Simulation summary

| Compound | System | Method | Remark | Momentum transfer cross-section σ_mt at a collision energy of 100 eV [Å²] | Momentum transfer cross-section σ_mt at a collision energy of 300 eV [Å²] | Momentum transfer cross-section σ_mt at a collision energy of 1000 eV [Å²] | Momentum transfer cross-section σ_mt at a collision energy of 3000 eV [Å²] |
|---|---|---|---|---|---|---|---|
| free pair of neutral phosphorus and gold atoms | energies in the center-of-mass system, classical scattering by the repulsive branch of the lowest state identified | scalar-relativistic PBE0 | not checked against measurements | 4.03 | 2.57 | 1.37 | 0.696 |
| an isolated pair of neutral Zr and Sb atoms | lowest electronic state found, classical scattering by the repulsive part of the potential, by centre-of-mass energy | scalar-relativistic PBE0 | not checked against measurements | 5.48 | 3.40 | 1.87 | 1.00 |